First-principles data

r2SCAN on HSE06 geometries gives Zn on Si's site in beta-Si3N4 (P63/m) (charge 0, spin 1, about Cs symmetry, nucleus: N with 2 Si at 1.74 to 1.75 Å and 1 Zn at 1.95 Å, with the most spin) a C<sub>Q</sub>(¹⁴N) of 3.88 MHz and a site spin magnetisation (Voronoi-cell integration) of 0.679 electrons.

r2SCAN on HSE06 geometries gives N-site Ge in wurtzite gallium nitride (charge 0, spin 1/2, about C1 symmetry, nucleus: N with 4 Ga at 1.93 to 1.97 Å, 3.27 Å from the atom with the most spin) a C<sub>Q</sub>(¹⁴N) of 0.38 MHz and a site spin magnetisation (Voronoi-cell integration) of 0.073 electrons.

r2SCAN on HSE06 geometries predicts that a vacancy of N next to interstitial H in wurtzite AlN (P63mc) (charge +1, spin 1/2, about C1 symmetry, nucleus: N with 4 Al at 1.85 to 1.90 Å, 1.85 Å from the atom with the most spin, mean of 2 alike) (remark: this charge is never the stable one; the sign means little, as η is near 1) has a C<sub>Q</sub>(¹⁴N) of 0.17 MHz.

r2SCAN on HSE06 geometries gives N on O's site next to interstitial H in Si2N2O (Cmc21) (charge -1, spin 1/2, about Cs symmetry, nucleus: N with 3 Si at 1.71 to 1.76 Å, 1.76 Å from the atom with the most spin, mean of 2 alike) (remark: this charge is never the stable one) a C<sub>Q</sub>(¹⁴N) of -2.10 MHz and a site spin magnetisation (Voronoi-cell integration) of 0.041 electrons.